Ba2Sr2SO3 (space group I4/mmm) by MACE-MPA-0+D3(BJ) (machine-learned potential) → largest normal-mode wavenumber at the simulation cell's Brillouin-zone center 325.4 cm-1
RaCaScSbO6 (space group F-43m) by PBEsol → largest normal-mode wavenumber at the simulation cell's Brillouin-zone center 773.9 cm-1
potassium palladium telluride (K2PdTe2) (space group Cmc21) by MACE-MPA-0 (machine-learned potential) → largest normal-mode wavenumber at the simulation cell's Brillouin-zone center 181.5 cm-1
NaBa3SrTa3O12 (space group R-3m) by PBEsol → largest normal-mode wavenumber at the simulation cell's Brillouin-zone center 828.4 cm-1
MoCu5 intermetallic (space group R32) by EAM (force field) → largest normal-mode wavenumber at the simulation cell's Brillouin-zone center 247.2 cm-1
Rb2ZrBrCl5 (space group I4mm) by PBEsol → largest normal-mode wavenumber at the simulation cell's Brillouin-zone center 317.3 cm-1, energy of mixing ΔE_mix (reference states: Rb2ZrBr6 and Rb2ZrCl6, both in space group Fm-3m) 1.949 meV atom⁻¹
AlGa3As3Sb (space group Cm) by MACE-MPA-0 (machine-learned potential) → largest normal-mode wavenumber at the simulation cell's Brillouin-zone center 318.9 cm-1, energy of mixing ΔE_mix (reference states: Ga4As3Sb and Al4As3Sb, both in space group Pm) -2.185 meV atom⁻¹
Ta4Pt4SiGe3 (space group Pm) by SevenNet-0 (machine-learned potential) (remark: doubtful: it relaxed to a cell whose proportions differ from the given one's by over 8%) → largest normal-mode wavenumber at the simulation cell's Brillouin-zone center 389.2 cm-1